First-principles data

- As1 Cl4 Sb3 Te4 (Cm, No. 8): PET-MAD-S 1.6+D3(BJ) (machine-learned potential) energy of formation -0.49 eV/atom
- InAl5As3Sb3 (P3m1), -1.5% biaxial strain in the (11-20) plane, other dimensions held: DFT-PBEsol (remark: without LO-TO splitting) top optical phonon 379 cm-1
- aluminum niobate (I4̄m2, No. 119), -2% biaxial strain in the (001) plane: DFT-PBEsol energy relative to the unstrained cell 9.997 meV/atom, mean in-plane stress, positive in tension -6.853 GPa
- Mo1 S2 Se2 Ti1 (P6̄m2, No. 187): GFN1-xTB (tight binding) (remark: doubtful: it relaxed to a cell whose proportions differ from the given one's by over 8%) volume 18.5 Å³/atom
- sulfur mononitride (P2₁/c, No. 14), at 6 GPa: HSE06+D3 (remark: doubtful: a label or description may not fit the structure that was computed) lowest optical phonon at the zone centre (negative if imaginary) 120.2 cm⁻¹
- ordered Hf₀.₅Zr₀.₅Br₂.₅Cl₀.₅ (Cm, No. 8): rSCAN (remark: doubtful: it includes the strain energy of another functional's geometry) energy of mixing from Zr2Br5Cl and Hf2Br5Cl in the Amm2 structure -4.247 meV/atom
- ringwoodite (magnesium orthosilicate): WC calculated band gap 5.06 eV; vs experimental value: Mg2SiO4 (forsterite, Pnma): band gap = 8.7 eV (300 K, normal-incidence specular reflectance)
- Ba2 Ir1 O4 (I4/mmm, No. 139), -1.5% uniaxial strain along [110], other dimensions held: MACE-MPA-0 (machine-learned potential) (remark: without LO-TO splitting) top optical phonon 517 cm-1